r2SCAN gives a Ga atom (bonded to 4 O; 3.81 Å from the defect) at interstitial H (charge -1; as a hydroxyl; nearest metals Zn at 2.5 Å, In at 2.9 Å, Ga at 3.3 Å, Ga at 3.4 Å and Zn at 3.6 Å) in low-density non-crystalline InGaZnO$_4$ (mass density 4.75 g/cm³) (remark: such values missed their lab check; a learned potential made the glass; it may ionize in a larger cell; metals trap two of the electrons, and in HSE06 such forms are almost never as stable as charge +1) a quadrupole coupling C_Q of ⁷¹Ga of -5.1 MHz and a field-gradient asymmetry η of 0.59.